Computed values

| Formula | Symmetry | System | Functional | Remark | Result |
|---|---|---|---|---|---|
| zinc-blende GeSi | F-43m | Ca on Si's site, ordered model, charge -2, Ca relaxed off the site, no free-carrier scattering, 1e20 defects/cm³ | HSE06 (partly with r²SCAN force constants) + T-matrix and Boltzmann transport | the same calculation in r2SCAN missed its lab check on dopants that give free carriers; from a small supercell, whose images affect the defect strongly; the real, disordered material conducts heat much less well | avg. phonon-defect scattering rate (ΔM only, f = 0.5 THz) 0.00026 ns⁻¹; avg. phonon-defect scattering rate (ΔM only, f = 1 THz) 0.0044 ns⁻¹; avg. phonon-defect scattering rate (ΔM only, f = 1.5 THz) 0.026 ns⁻¹; avg. phonon-defect scattering rate (ΔM only, f = 2 THz) 0.11 ns⁻¹; avg. phonon-defect scattering rate (ΔM only, f = 3 THz) 1.5 ns⁻¹; avg. phonon-defect scattering rate (ΔM only, f = 4 THz) 1.3 ns⁻¹ |
| gaseous SeH(NCO) | - | name: hydrido(isocyanato)selenium | ωB97M-V//ωB97X-D3(BJ) | - | Se 4p weight in the excess-electron MO of the relaxed anion 41 %; N 2p weight in the excess-electron MO of the relaxed anion 31 %; O 2p weight in the excess-electron MO of the relaxed anion 16 %; C 2p weight in the excess-electron MO of the relaxed anion 6 %; rms radius of the anion orbital holding the extra electron after geometry relaxation 2.1 angstrom |